Relaxed structures from a DFT study of the reaction O-H* + Cu(hfac)(vtms) → O-Cu(vtms)* + Hhfac (first ligand exchange; vtms = vinyltrimethylsilane) on hydroxylated monoclinic HfO2(-111), with 2.3 terminal OH and 2.3 bridging OH per nm²

They can include metastable forms and reference structures, such as a clean host or a free molecule. Learned potentials proposed many of the starting structures, and made any amorphous part.

A slab (C10CuF6H25Hf36O80Si), relaxed in r2SCAN+rVV10 with the first 45 atoms held:
159
Lattice="11.8704 0 0 -4.9449 11.0328 0 0 0 30" pbc="T T F"
H 5.751 0.775 6.004
H 0.148 4.439 6
H 6.411 8.122 6.001
O 6.536 0.742 6.556
O 0.933 4.409 6.553
O 7.196 8.091 6.554
H 7.313 2.317 6.789
H 1.708 5.995 6.787
H -3.897 9.674 6.787
O 7.827 3.063 7.194
O 2.221 6.74 7.193
O -3.384 10.418 7.194
O 10.59 0.437 7.717
O 4.985 4.115 7.717
O -0.62 7.793 7.717
O 4.18 0.523 7.891
O -1.425 4.201 7.891
O 4.84 7.878 7.891
O 1.743 1.992 8.309
Hf 9.5 2.307 8.263
O 8.008 5.67 8.308
Hf 3.895 5.984 8.263
O 2.403 9.348 8.307
Hf -1.71 9.662 8.263
Hf 6.26 0.164 8.485
O 8.253 0.694 8.528
Hf 3.756 2.563 8.468
Hf 0.655 3.841 8.484
O 2.648 4.372 8.528
Hf -1.849 6.241 8.467
Hf 6.92 7.519 8.484
O -2.957 8.05 8.527
Hf 4.416 9.918 8.467
Hf 0.508 0.409 8.787
Hf 6.774 4.087 8.787
Hf 1.168 7.764 8.787
O 5.817 2.115 9.188
O 0.213 5.793 9.187
O 6.478 9.47 9.187
O -0.555 2.245 9.378
O 5.71 5.923 9.378
O 0.105 9.6 9.378
O 8.502 3.201 9.729
O 2.897 6.879 9.728
O -2.708 10.556 9.728
O 3.696 2.759 10.428
O -1.898 6.454 10.431
O 4.368 10.136 10.434
O 6.611 0.146 10.792
O 1.013 3.826 10.781
O 7.282 7.531 10.8
O 0.204 0.288 10.941
O 6.464 3.979 10.944
O 0.862 7.658 10.943
Hf 5.5 1.978 11.284
Hf -0.105 5.649 11.279
Hf 6.143 9.338 11.297
Hf -0.278 2.277 11.534
O 4.223 0.406 11.614
O -1.384 4.088 11.571
Hf 5.999 5.969 11.576
O 4.877 7.773 11.564
Hf 0.388 9.631 11.576
O 9.633 1.678 11.7
O 4.02 5.364 11.694
O -1.593 9.019 11.7
Hf -2.682 10.837 11.742
Hf 8.504 3.518 11.768
Hf 2.915 7.186 11.758
Hf 8.362 0.122 11.984
Hf 2.758 3.806 11.966
Hf -2.856 7.436 11.99
O 1.773 1.771 12.334
O 8.032 5.488 12.34
O 2.423 9.162 12.35
O 7.231 1.955 12.501
O 1.625 5.643 12.505
O -3.981 9.318 12.571
O 4.537 2.988 12.818
O -1.062 6.606 12.849
O 5.197 10.305 12.868
O -0.258 2.619 13.557
O 5.998 6.319 13.579
O 0.353 9.877 13.617
O 8.827 3.507 13.909
O 3.221 7.23 13.933
O 2.38 3.672 14.042
O -2.348 10.852 13.954
O 8.035 0.006 14.071
O -3.151 7.373 14.093
Hf 1.481 1.703 14.445
Hf 2.147 9.033 14.495
Hf 7.649 5.428 14.601
Hf -3.614 9.31 14.723
O 5.609 1.379 14.759
Hf 7.614 1.937 14.79
Hf 4.501 3.235 14.766
Hf 2.055 5.638 14.751
Hf -1.09 6.828 14.798
Hf 5.143 10.592 14.831
O 0.246 0.134 14.86
O 0.055 5.06 14.938
Hf -1.279 3.469 15.029
O 6.514 3.735 14.974
O 0.896 7.455 14.955
O 6.324 8.816 14.972
Hf -0.564 10.908 15.106
O 4.077 5.175 15.232
Hf 5.068 7.159 15.221
O 9.682 1.593 15.415
O 3.239 1.745 15.509
O -1.566 8.798 15.528
O 3.921 9.075 15.546
O -2.335 5.324 15.554
O 0.426 2.621 16.109
O 6.692 6.327 16.056
O 1.112 10.018 16.118
H 1.625 10.761 16.533
H 0.96 3.282 16.571
O 7.358 1.301 16.723
O 2.084 5.554 16.825
O -3.62 9.655 16.934
H 8.183 1.236 17.211
H 1.26 5.783 17.261
H 3.45 6.319 17.295
O 4.309 6.847 17.348
O -1.193 10.943 17.301
H -0.768 4.8 17.381
Cu -1.071 8.877 17.375
F 5.555 10.783 17.409
H 4.992 6.227 17.64
F 4.771 2.313 17.811
H 8.384 6.653 17.814
C -3.999 10.456 17.817
C 3.01 0.7 17.96
C 1.693 0.478 18.342
H 0.652 7.318 18.312
C 6.431 10.256 18.319
C -0.938 4.605 18.442
C 3.678 1.978 18.493
F 2.833 3.018 18.479
H -1.695 3.821 18.526
F 6.142 8.972 18.453
C -0.331 7.57 18.719
H -0.006 4.226 18.872
C 8.609 6.628 18.884
H 1.218 1.177 19.014
C -0.43 8.862 19.224
H 0.418 9.542 19.228
H 7.932 5.897 19.335
Si -1.495 6.188 19.271
H 8.353 7.604 19.307
F 6.188 10.879 19.475
F 4.047 1.773 19.776
H -1.263 9.149 19.866
C -1.28 6.018 21.124
H -0.24 5.811 21.388
H -1.893 5.201 21.511
H -1.579 6.932 21.642

A slab (C10CuF6H25Hf36O80Si), relaxed in r2SCAN+rVV10 with the first 45 atoms held:
159
Lattice="11.8704 0 0 -4.9449 11.0328 0 0 0 30" pbc="T T F"
H 5.751 0.775 6.004
H 0.148 4.439 6
H 6.411 8.122 6.001
O 6.536 0.742 6.556
O 0.933 4.409 6.553
O 7.196 8.091 6.554
H 7.313 2.317 6.789
H 1.708 5.995 6.787
H -3.897 9.674 6.787
O 7.827 3.063 7.194
O 2.221 6.74 7.193
O -3.384 10.418 7.194
O 10.59 0.437 7.717
O 4.985 4.115 7.717
O -0.62 7.793 7.717
O 4.18 0.523 7.891
O -1.425 4.201 7.891
O 4.84 7.878 7.891
O 1.743 1.992 8.309
Hf 9.5 2.307 8.263
O 8.008 5.67 8.308
Hf 3.895 5.984 8.263
O 2.403 9.348 8.307
Hf -1.71 9.662 8.263
Hf 6.26 0.164 8.485
O 8.253 0.694 8.528
Hf 3.756 2.563 8.468
Hf 0.655 3.841 8.484
O 2.648 4.372 8.528
Hf -1.849 6.241 8.467
Hf 6.92 7.519 8.484
O -2.957 8.05 8.527
Hf 4.416 9.918 8.467
Hf 0.508 0.409 8.787
Hf 6.774 4.087 8.787
Hf 1.168 7.764 8.787
O 5.817 2.115 9.188
O 0.213 5.793 9.187
O 6.478 9.47 9.187
O -0.555 2.245 9.378
O 5.71 5.923 9.378
O 0.105 9.6 9.378
O 8.502 3.201 9.729
O 2.897 6.879 9.728
O -2.708 10.556 9.728
O 3.693 2.752 10.428
O -1.901 6.446 10.431
O 4.364 10.128 10.433
O 6.608 0.142 10.792
O 1.012 3.826 10.784
O 7.279 7.531 10.799
O 0.204 0.289 10.941
O 6.463 3.977 10.941
O 0.862 7.656 10.942
Hf 5.5 1.975 11.284
Hf -0.105 5.65 11.283
Hf 6.141 9.338 11.296
Hf -0.277 2.276 11.54
O 4.225 0.405 11.626
O -1.382 4.09 11.591
Hf 5.998 5.964 11.573
O 4.879 7.771 11.577
Hf 0.385 9.627 11.577
O 9.629 1.679 11.689
O 4.02 5.359 11.686
O -1.599 9.025 11.689
Hf -2.684 10.843 11.742
Hf 8.504 3.517 11.766
Hf 2.919 7.181 11.759
Hf 8.362 0.123 11.978
Hf 2.759 3.8 11.966
Hf -2.856 7.441 11.985
O 1.772 1.774 12.342
O 8.027 5.487 12.338
O 2.422 9.155 12.35
O 7.231 1.955 12.497
O 1.633 5.641 12.507
O -3.984 9.322 12.566
O 4.542 2.989 12.818
O -1.053 6.645 12.837
O 5.2 10.317 12.862
O -0.273 2.576 13.564
O 5.972 6.277 13.583
O 0.346 9.848 13.624
O 8.817 3.509 13.91
O 3.217 7.223 13.948
O 2.392 3.662 14.042
O -2.359 10.858 13.956
O 8.025 0.001 14.058
O -3.17 7.359 14.08
Hf 1.475 1.702 14.463
Hf 2.144 9.028 14.49
Hf 7.651 5.418 14.59
Hf -3.632 9.301 14.711
O 5.602 1.361 14.753
Hf 7.609 1.929 14.786
Hf 4.504 3.217 14.768
O 0.034 5.049 14.807
Hf 2.034 5.618 14.756
Hf -1.09 6.82 14.793
Hf 5.14 10.601 14.826
O 0.248 0.129 14.903
O 6.295 8.803 14.944
Hf -1.281 3.473 15.03
O 6.511 3.725 14.977
O 0.917 7.431 15.036
Hf -0.578 10.889 15.115
Hf 5.074 7.113 15.233
O 4.065 5.154 15.298
O 9.672 1.588 15.404
O 3.242 1.732 15.538
O -2.33 5.334 15.541
O -1.582 8.806 15.469
O 3.902 9.123 15.581
O 6.688 6.322 16.05
O 0.433 2.679 16.104
O 1.118 10.011 16.115
H 0.931 3.423 16.492
H 1.626 10.764 16.522
O 7.353 1.293 16.716
O 1.88 5.229 16.816
O -3.651 9.555 16.927
H 8.173 1.257 17.216
H 2.605 4.691 17.152
H 3.076 6.492 17.219
O 3.854 7.105 17.196
H 3.517 8.016 17.204
Cu -1.073 8.728 17.305
O -1.204 10.811 17.322
F 5.565 10.845 17.425
H 9.348 4.169 17.638
H 0.318 6.678 17.816
C -4.023 10.34 17.823
F 4.793 2.129 17.913
H -0.762 4.093 17.947
C 3.003 0.551 18.006
H 8.024 6.832 17.96
F 6.013 8.908 18.296
C 6.39 10.177 18.292
C 1.683 0.336 18.382
C -1.743 4.281 18.394
C -0.485 7.135 18.403
F 2.854 2.874 18.534
C 3.682 1.813 18.566
H 0.767 8.847 18.897
C 8.373 6.777 18.995
C -0.201 8.361 19.006
H 1.216 1.025 19.069
Si -1.812 6.001 19.146
H 9.969 3.519 19.162
H -3.491 7.787 19.418
F 6.169 10.7 19.5
H 7.631 6.198 19.552
H -0.819 8.739 19.821
F 4.005 1.599 19.857
C -1.347 5.847 20.958
H -0.345 5.427 21.073
H -2.048 5.19 21.478
H -1.36 6.816 21.463

A slab (C10CuF6H25Hf36O80Si), relaxed in r2SCAN+rVV10 with the first 45 atoms held:
159
Lattice="11.8704 0 0 -4.9449 11.0328 0 0 0 30" pbc="T T F"
H 5.751 0.775 6.004
H 0.148 4.439 6
H 6.411 8.122 6.001
O 6.536 0.742 6.556
O 0.933 4.409 6.553
O 7.196 8.091 6.554
H 7.313 2.317 6.789
H 1.708 5.995 6.787
H -3.897 9.674 6.787
O 7.827 3.063 7.194
O 2.221 6.74 7.193
O -3.384 10.418 7.194
O 10.59 0.437 7.717
O 4.985 4.115 7.717
O -0.62 7.793 7.717
O 4.18 0.523 7.891
O -1.425 4.201 7.891
O 4.84 7.878 7.891
O 1.743 1.992 8.309
Hf 9.5 2.307 8.263
O 8.008 5.67 8.308
Hf 3.895 5.984 8.263
O 2.403 9.348 8.307
Hf -1.71 9.662 8.263
Hf 6.26 0.164 8.485
O 8.253 0.694 8.528
Hf 3.756 2.563 8.468
Hf 0.655 3.841 8.484
O 2.648 4.372 8.528
Hf -1.849 6.241 8.467
Hf 6.92 7.519 8.484
O -2.957 8.05 8.527
Hf 4.416 9.918 8.467
Hf 0.508 0.409 8.787
Hf 6.774 4.087 8.787
Hf 1.168 7.764 8.787
O 5.817 2.115 9.188
O 0.213 5.793 9.187
O 6.478 9.47 9.187
O -0.555 2.245 9.378
O 5.71 5.923 9.378
O 0.105 9.6 9.378
O 8.502 3.201 9.729
O 2.897 6.879 9.728
O -2.708 10.556 9.728
O 3.698 2.756 10.428
O -1.9 6.453 10.429
O 4.365 10.137 10.436
O 6.611 0.141 10.798
O 1.011 3.825 10.778
O 7.28 7.535 10.795
O 0.203 0.288 10.944
O 6.465 3.976 10.943
O 0.863 7.659 10.94
Hf 5.502 1.978 11.289
Hf -0.107 5.649 11.282
Hf 6.14 9.338 11.295
Hf -0.278 2.278 11.539
O 4.226 0.408 11.624
O -1.386 4.09 11.578
Hf 6.004 5.966 11.562
O 4.879 7.77 11.571
Hf 0.385 9.628 11.578
O 9.63 1.674 11.703
O 4.028 5.359 11.687
O -1.598 9.029 11.689
Hf -2.685 10.846 11.742
Hf 8.506 3.513 11.768
Hf 2.915 7.175 11.755
Hf 8.358 0.119 11.995
Hf 2.759 3.806 11.961
Hf -2.853 7.445 11.984
O 1.775 1.781 12.333
O 8.036 5.489 12.331
O 2.423 9.151 12.355
O 7.232 1.951 12.507
O 1.63 5.638 12.493
O -3.983 9.321 12.572
O 4.545 2.989 12.826
O -1.056 6.65 12.834
O 5.186 10.293 12.871
O -0.261 2.607 13.552
O 5.997 6.301 13.57
O 0.349 9.857 13.628
O 8.82 3.525 13.921
O 3.214 7.2 13.933
O -2.347 10.862 13.946
O 2.411 3.679 14.034
O -3.156 7.371 14.085
O 3.068 11.018 14.093
Hf 1.471 1.715 14.451
Hf 2.151 9.008 14.488
Hf 7.67 5.416 14.585
Hf -3.618 9.318 14.716
O 0.243 0.133 14.843
O 5.606 1.384 14.8
Hf 7.632 1.941 14.805
Hf 4.496 3.244 14.775
O 0.015 5.052 14.771
Hf 2.012 5.608 14.784
Hf -1.097 6.826 14.792
Hf 5.141 10.584 14.83
O 6.503 3.74 14.95
Hf -1.271 3.469 15.041
O 0.904 7.435 15.022
O 6.327 8.799 14.984
Hf -0.577 10.908 15.103
Hf 5.058 7.132 15.173
O 9.701 1.558 15.337
O 4.055 5.202 15.358
O 3.239 1.737 15.513
O -1.595 8.826 15.51
O -2.326 5.34 15.559
O 3.915 9.042 15.562
O 6.704 6.301 16.044
O 0.447 2.676 16.088
O 1.129 9.995 16.116
H 0.974 3.422 16.469
H 1.661 10.678 16.569
O 1.747 5.035 16.744
O 7.494 1.55 16.785
O -3.646 9.772 16.948
H 2.576 5.02 17.234
H 6.699 1.819 17.25
Cu -0.975 8.79 17.313
O -1.076 10.908 17.34
F 5.572 10.718 17.381
O 4.721 7.109 17.463
H 5.628 6.751 17.572
H 9.48 4.078 17.749
F 4.779 2.439 17.755
H -0.61 4.273 17.793
H 0.414 6.742 17.785
H 8.173 6.808 17.815
H 4.711 8.002 17.827
C -3.948 10.609 17.818
C 3.161 0.685 18.019
C 1.823 0.573 18.352
C -1.532 4.327 18.377
C -0.373 7.196 18.397
C 6.483 10.518 18.365
C 3.943 1.855 18.64
C 8.467 6.778 18.869
H 0.901 8.888 18.881
F 6.253 9.285 18.851
H 1.391 1.304 19.015
C -0.071 8.415 19.003
F 3.153 2.812 19.127
Si -1.704 6.048 19.109
H -1.464 3.569 19.161
F 11.162 0.362 19.327
H -3.444 7.793 19.275
H 7.722 6.18 19.403
F 4.707 1.389 19.643
H -0.672 8.794 19.829
C -1.339 5.945 20.947
H -0.332 5.559 21.125
H -2.047 5.274 21.439
H -1.412 6.921 21.432

A slab (C10CuF6H25Hf36O80Si), relaxed in r2SCAN+rVV10 with the first 45 atoms held:
159
Lattice="11.8704 0 0 -4.9449 11.0328 0 0 0 30" pbc="T T F"
H 5.751 0.775 6.004
H 0.148 4.439 6
H 6.411 8.122 6.001
O 6.536 0.742 6.556
O 0.933 4.409 6.553
O 7.196 8.091 6.554
H 7.313 2.317 6.789
H 1.708 5.995 6.787
H -3.897 9.674 6.787
O 7.827 3.063 7.194
O 2.221 6.74 7.193
O -3.384 10.418 7.194
O 10.59 0.437 7.717
O 4.985 4.115 7.717
O -0.62 7.793 7.717
O 4.18 0.523 7.891
O -1.425 4.201 7.891
O 4.84 7.878 7.891
O 1.743 1.992 8.309
Hf 9.5 2.307 8.263
O 8.008 5.67 8.308
Hf 3.895 5.984 8.263
O 2.403 9.348 8.307
Hf -1.71 9.662 8.263
Hf 6.26 0.164 8.485
O 8.253 0.694 8.528
Hf 3.756 2.563 8.468
Hf 0.655 3.841 8.484
O 2.648 4.372 8.528
Hf -1.849 6.241 8.467
Hf 6.92 7.519 8.484
O -2.957 8.05 8.527
Hf 4.416 9.918 8.467
Hf 0.508 0.409 8.787
Hf 6.774 4.087 8.787
Hf 1.168 7.764 8.787
O 5.817 2.116 9.188
O 0.213 5.793 9.187
O 6.478 9.47 9.187
O -0.556 2.245 9.378
O 5.71 5.923 9.378
O 0.104 9.6 9.378
O 8.502 3.201 9.728
O 2.897 6.879 9.728
O -2.708 10.556 9.728
O 3.699 2.769 10.43
O -1.904 6.451 10.435
O 4.361 10.118 10.432
O 6.614 0.141 10.786
O 1.01 3.833 10.784
O 7.276 7.509 10.798
O 0.202 0.293 10.939
O 6.471 3.987 10.945
O 0.864 7.653 10.939
Hf 5.494 1.979 11.291
Hf -0.112 5.657 11.293
Hf 6.153 9.329 11.289
Hf -0.269 2.279 11.538
Hf 0.39 9.629 11.547
O 4.224 0.41 11.603
O -1.384 4.093 11.596
Hf 5.994 5.967 11.597
O 4.884 7.765 11.601
O 9.631 1.674 11.688
Hf 8.509 3.499 11.748
O 4.027 5.361 11.702
O -1.591 9.035 11.682
Hf -2.696 10.852 11.744
Hf 2.915 7.174 11.759
Hf 8.359 0.116 11.978
Hf 2.757 3.797 11.975
Hf -2.85 7.47 11.992
O 1.771 1.79 12.335
O 8.034 5.479 12.356
O 2.427 9.142 12.358
O 7.236 1.956 12.489
O 1.637 5.638 12.512
O -3.983 9.309 12.531
O 4.545 2.993 12.833
O -1.058 6.673 12.847
O 5.202 10.305 12.852
O -0.268 2.573 13.556
O 6.004 6.287 13.64
O 0.376 9.892 13.579
O 8.814 3.526 13.91
O -2.381 10.883 13.91
O 3.23 7.213 13.963
O 8.024 0.006 14.055
O 2.416 3.648 14.057
O -3.175 7.354 14.1
Hf 1.479 1.697 14.485
Hf 7.737 5.358 14.502
Hf 2.13 9.037 14.505
O 5.601 1.376 14.74
Hf 7.592 1.928 14.792
Hf 4.495 3.206 14.793
O 0.006 5.066 14.75
Hf 2.007 5.595 14.791
Hf -1.097 6.879 14.808
Hf -3.583 9.319 14.767
Hf 5.156 10.597 14.798
O 0.235 0.126 14.873
Hf -1.253 3.478 15.022
O 6.51 3.751 14.955
O 0.915 7.438 15.007
O 6.301 8.78 15.016
Hf -0.588 10.828 15.048
Hf 4.981 7.169 15.206
O 9.669 1.577 15.395
O 4.061 5.19 15.358
O -1.538 8.893 15.392
O 3.906 9.105 15.525
O 3.263 1.665 15.569
O -2.332 5.337 15.571
O 0.411 2.687 16.088
O 6.732 6.279 16.09
O 1.078 10.067 16.108
H 0.945 3.453 16.461
H 1.599 10.816 16.503
O 7.319 1.337 16.727
O 1.729 4.881 16.693
H 7.045 6.614 16.942
O -3.596 9.49 16.853
H 2.531 4.77 17.209
H 10.691 0.734 17.284
H 8.108 1.3 17.275
O 4.357 7.212 17.309
H -2.81 9.113 17.259
H 2.003 1.409 17.869
F 1.844 7.554 17.926
Cu 6.665 9.483 17.873
H 4.173 9.966 17.988
C 10.846 0.233 18.245
C 4.102 7.085 18.522
O 6.996 7.621 18.503
H -0.322 3.434 18.556
C 5.011 10.257 18.622
C 1.886 1.096 18.909
C 2.615 7.175 18.935
H 2.298 0.09 19.008
F 2.177 5.992 19.405
Si 0.1 1.158 19.45
H 2.486 1.764 19.533
C -0.497 2.93 19.509
C 6.368 7.095 19.467
C 5.002 6.881 19.576
H 10.308 2.993 19.744
H 4.941 9.938 19.659
F 2.47 8.074 19.929
H 0.045 3.489 20.277
F 8.183 5.815 20.255
H 4.596 6.6 20.537
C 7.273 6.718 20.649
C -0.08 0.354 21.13
F 7.936 7.801 21.089
H 7.128 10.332 21.111
H 10.768 0.424 21.51
F 6.603 6.2 21.687
H 0.572 0.849 21.853

A slab (C5CuH23Hf36O78Si), relaxed in r2SCAN+rVV10 with the first 45 atoms held:
144
Lattice="11.8704 0 0 -4.9449 11.0328 0 0 0 30" pbc="T T F"
H 5.751 0.775 6.004
H 0.148 4.439 6
H 6.411 8.122 6.001
O 6.536 0.742 6.556
O 0.933 4.409 6.553
O 7.196 8.091 6.554
H 7.313 2.317 6.789
H 1.708 5.995 6.787
H -3.897 9.674 6.787
O 7.827 3.063 7.194
O 2.221 6.74 7.193
O -3.384 10.418 7.194
O 10.59 0.437 7.717
O 4.985 4.115 7.717
O -0.62 7.793 7.717
O 4.18 0.523 7.891
O -1.425 4.201 7.891
O 4.84 7.878 7.891
O 1.743 1.992 8.309
Hf 9.5 2.307 8.263
O 8.008 5.67 8.308
Hf 3.895 5.984 8.263
O 2.403 9.348 8.307
Hf -1.71 9.662 8.263
Hf 6.26 0.164 8.485
O 8.253 0.694 8.528
Hf 3.756 2.563 8.468
Hf 0.655 3.841 8.484
O 2.648 4.372 8.528
Hf -1.849 6.241 8.467
Hf 6.92 7.519 8.484
O -2.957 8.05 8.527
Hf 4.416 9.918 8.467
Hf 0.508 0.409 8.787
Hf 6.774 4.087 8.787
Hf 1.168 7.764 8.787
O 5.817 2.115 9.188
O 0.213 5.793 9.187
O 6.478 9.47 9.187
O -0.555 2.245 9.378
O 5.71 5.923 9.378
O 0.105 9.6 9.378
O 8.502 3.201 9.729
O 2.897 6.879 9.728
O -2.708 10.556 9.728
O 3.699 2.767 10.435
O -1.903 6.447 10.435
O 4.362 10.13 10.435
O 6.612 0.148 10.788
O 1.009 3.826 10.788
O 7.278 7.512 10.784
O 0.205 0.297 10.94
O 6.468 3.975 10.94
O 0.866 7.654 10.94
Hf 5.49 1.978 11.298
Hf -0.112 5.654 11.296
Hf 6.15 9.333 11.295
Hf -0.269 2.277 11.547
Hf 6.001 5.956 11.536
Hf 0.392 9.63 11.548
O 4.224 0.411 11.618
O -1.38 4.092 11.615
O 4.881 7.771 11.593
O 9.627 1.682 11.685
O 4.023 5.358 11.686
O -1.589 9.035 11.681
Hf 8.51 3.502 11.76
Hf 2.91 7.175 11.756
Hf -2.698 10.85 11.75
Hf 8.361 0.119 11.987
Hf 2.757 3.794 11.989
Hf -2.851 7.466 11.989
O 1.767 1.79 12.355
O 8.035 5.479 12.35
O 2.431 9.154 12.354
O 7.236 1.95 12.505
O 1.632 5.628 12.507
O -3.979 9.306 12.523
O 4.538 2.989 12.853
O -1.055 6.68 12.851
O 5.21 10.349 12.855
O 5.997 6.263 13.549
O -0.281 2.538 13.579
O 0.381 9.884 13.581
O 8.812 3.527 13.926
O 3.194 7.216 13.922
O -2.406 10.875 13.919
O 2.412 3.651 14.085
O -3.168 7.351 14.093
O 3.086 11.015 14.086
Hf 1.469 1.687 14.512
Hf 7.705 5.388 14.541
Hf 2.142 9.034 14.515
O -0.014 5.074 14.749
O 5.597 1.386 14.761
Hf 7.592 1.931 14.796
Hf 4.483 3.205 14.821
Hf 1.988 5.614 14.793
Hf -1.11 6.886 14.816
O 6.278 8.772 14.802
Hf -3.616 9.294 14.783
Hf 5.155 10.572 14.818
O 6.5 3.757 14.947
O 0.248 0.103 15.009
Hf -1.264 3.472 15.036
O 0.898 7.455 15.012
Hf -0.593 10.821 15.038
Hf 5.043 7.134 15.051
O 9.667 1.568 15.415
O 4.042 5.241 15.358
O -1.556 8.934 15.434
O 3.255 1.652 15.58
O -2.347 5.35 15.597
O 3.928 9.028 15.583
O 6.64 6.334 16.029
O 0.42 2.719 16.104
O 1.081 10.069 16.109
H 0.938 3.47 16.496
H 1.597 10.818 16.504
O 7.326 1.366 16.742
O 1.719 5.034 16.733
O -3.817 8.805 16.828
H 5.487 4.224 17.096
H 8.149 1.295 17.234
H 2.534 4.991 17.241
H -2.97 8.969 17.256
Cu 7.444 7.095 17.571
H 4.406 7.023 17.903
H 4.171 3.537 18.105
C 5.22 3.851 18.089
H 5.84 2.976 18.297
H 8.033 5.016 18.797
C 4.374 6.69 18.945
C 7.323 5.809 19.047
H 3.338 6.413 19.161
Si 5.544 5.259 19.277
C 7.885 7.019 19.477
H -2.913 7.116 19.632
H 4.611 7.559 19.564
H 7.28 7.77 19.98
C 5.304 4.695 21.046
H 4.282 4.345 21.21
H 5.982 3.874 21.292
H 5.498 5.508 21.749

A slab (C5CuH23Hf36O78Si), relaxed in r2SCAN+rVV10 with the first 45 atoms held:
144
Lattice="11.8704 0 0 -4.9449 11.0328 0 0 0 30" pbc="T T F"
H 5.751 0.775 6.004
H 0.148 4.439 6
H 6.411 8.122 6.001
O 6.536 0.742 6.556
O 0.933 4.409 6.553
O 7.196 8.091 6.554
H 7.313 2.317 6.789
H 1.708 5.995 6.787
H -3.897 9.674 6.787
O 7.827 3.063 7.194
O 2.221 6.74 7.193
O -3.384 10.418 7.194
O 10.59 0.437 7.717
O 4.985 4.115 7.717
O -0.62 7.793 7.717
O 4.18 0.523 7.891
O -1.425 4.201 7.891
O 4.84 7.878 7.891
O 1.743 1.992 8.309
Hf 9.5 2.307 8.263
O 8.008 5.67 8.308
Hf 3.895 5.984 8.263
O 2.403 9.348 8.307
Hf -1.71 9.662 8.263
Hf 6.26 0.164 8.485
O 8.253 0.694 8.528
Hf 3.756 2.563 8.468
Hf 0.655 3.841 8.484
O 2.648 4.372 8.528
Hf -1.849 6.241 8.467
Hf 6.92 7.519 8.484
O -2.957 8.05 8.527
Hf 4.416 9.918 8.467
Hf 0.508 0.409 8.787
Hf 6.774 4.087 8.787
Hf 1.168 7.764 8.787
O 5.817 2.115 9.188
O 0.213 5.793 9.187
O 6.478 9.47 9.187
O -0.555 2.245 9.378
O 5.71 5.923 9.378
O 0.105 9.6 9.378
O 8.502 3.201 9.729
O 2.897 6.879 9.728
O -2.708 10.556 9.728
O 3.699 2.767 10.436
O -1.904 6.447 10.435
O 4.362 10.13 10.435
O 6.612 0.149 10.789
O 1.009 3.826 10.788
O 7.278 7.512 10.784
O 0.205 0.297 10.94
O 6.468 3.975 10.94
O 0.866 7.654 10.94
Hf 5.49 1.978 11.298
Hf -0.112 5.654 11.296
Hf 6.15 9.333 11.294
Hf -0.269 2.277 11.547
Hf 6.001 5.956 11.535
Hf 0.392 9.631 11.548
O 4.224 0.411 11.619
O -1.38 4.092 11.615
O 4.881 7.772 11.594
O 9.626 1.682 11.685
O 4.023 5.358 11.686
O -1.588 9.035 11.682
Hf 8.51 3.503 11.76
Hf 2.909 7.175 11.756
Hf -2.698 10.85 11.75
Hf 8.361 0.118 11.987
Hf 2.757 3.794 11.99
Hf -2.851 7.466 11.989
O 1.767 1.79 12.356
O 8.035 5.479 12.351
O 2.43 9.154 12.354
O 7.235 1.95 12.506
O 1.631 5.627 12.508
O -3.979 9.306 12.522
O 4.539 2.989 12.854
O -1.054 6.68 12.851
O 5.21 10.35 12.855
O 5.997 6.262 13.547
O -0.281 2.538 13.578
O 0.38 9.884 13.581
O 8.81 3.526 13.926
O 3.192 7.217 13.921
O -2.406 10.875 13.919
O 2.412 3.652 14.086
O -3.168 7.351 14.094
O 3.086 11.015 14.086
Hf 1.47 1.688 14.512
Hf 7.702 5.386 14.541
Hf 2.141 9.034 14.514
O 5.598 1.386 14.763
Hf 7.593 1.931 14.794
Hf 4.487 3.204 14.821
O -0.015 5.074 14.752
Hf 1.989 5.613 14.794
Hf -1.111 6.887 14.815
O 6.279 8.773 14.798
Hf -3.615 9.295 14.783
Hf 5.155 10.572 14.818
O 0.249 0.103 15.012
Hf -1.264 3.473 15.035
O 6.501 3.756 14.955
Hf 5.043 7.138 15.048
O 0.898 7.455 15.013
Hf -0.594 10.821 15.038
O 9.667 1.568 15.415
O 4.043 5.244 15.355
O -1.555 8.935 15.433
O 3.256 1.651 15.579
O -2.35 5.349 15.597
O 3.929 9.028 15.582
O 6.632 6.335 16.027
O 0.418 2.72 16.103
O 1.081 10.069 16.109
H 0.937 3.471 16.494
H 1.598 10.816 16.504
O 7.331 1.366 16.743
O 1.722 5.026 16.732
O -3.818 8.802 16.829
H 5.203 4.371 17.142
H 8.155 1.29 17.231
H 2.53 4.968 17.249
H -2.979 8.99 17.263
Cu 7.551 7.037 17.532
H 5.955 3.009 18.003
C 5.263 3.849 18.102
H 4.609 7.023 18.278
H 4.276 3.458 18.368
H 8.247 4.884 18.556
C 7.579 5.664 18.931
Si 5.83 5.125 19.345
C 4.68 6.605 19.287
C 8.198 6.843 19.369
H -2.589 6.927 19.407
H 3.668 6.323 19.593
H 5.006 7.41 19.949
H 7.661 7.561 19.985
H 6.505 3.549 21.142
C 5.827 4.402 21.073
H 4.828 4.057 21.351
H 6.146 5.141 21.811
